DFT results

With r2SCAN+U, we obtain for O3SbY (R-3) a density of 4.52 g/cm³.
With DFT-r2SCAN, we obtain for GeSc2SeSi2Zr2 (Pmmn) a density of 5.15 g/cm³, an energy above competing phases of 75 meV/atom, a cohesive energy of 5.53 eV/atom and a states at Fermi level of 0.43 per eV per atom.
Calculations on Be2ErRh3 (Imma) with DFT-PBEsol yield a density of 10.00 g/cm³ and a states at Fermi level of 0.55 per eV per atom.
With DFT-r2SCAN, we obtain for O13Rb4W4 (Cmcm) a density of 7.36 g/cm³, an energy above competing phases of 81 meV/atom, a cohesive energy of 5.69 eV/atom and a states at Fermi level of 0.17 per eV per atom.
With DFT-r2SCAN, we obtain for Ti2NiPt (Pmmn) a density of 10.06 g/cm³, an energy above competing phases of 38 meV/atom, a cohesive energy of 5.62 eV/atom and a states at Fermi level of 0.76 per eV per atom.
With DFT-r2SCAN, we obtain for Mg2N3Re (C2/m) a density of 7.73 g/cm³, a cohesive energy of 4.90 eV/atom and a states at Fermi level of 0.34 per eV per atom.
With DFT-r2SCAN, we obtain for NiAl32Sb32 (P-43m) a density of 4.25 g/cm³, an energy above competing phases of 39 meV/atom and a cohesive energy of 3.33 eV/atom.
Calculations on SnSe4 (I-42d) with r2SCAN+rVV10 yield a density of 5.01 g/cm³, an energy above competing phases of 115 meV/atom and a cohesive energy of 3.01 eV/atom.
With DFT-r2SCAN, we obtain for langasite-type Al3O14Si2Sr3Ta a density of 4.55 g/cm³, an energy above competing phases of -12 meV/atom and a cohesive energy of 6.49 eV/atom.
With DFT-r2SCAN, we obtain for MgZrN2 (I41/amd) a density of 5.21 g/cm³, an energy above competing phases of -112 meV/atom and a cohesive energy of 5.85 eV/atom.
Calculations on GeO8TiZr2 (I-4) with DFT-r2SCAN yield a density of 5.62 g/cm³, an energy above competing phases of -1 meV/atom and a cohesive energy of 6.72 eV/atom.
With DFT-r2SCAN, we obtain for BaLaN4Ti2 (P4/nmm) a density of 5.86 g/cm³, an energy above competing phases of 36 meV/atom, a cohesive energy of 5.90 eV/atom and a states at Fermi level of 0.22 per eV per atom.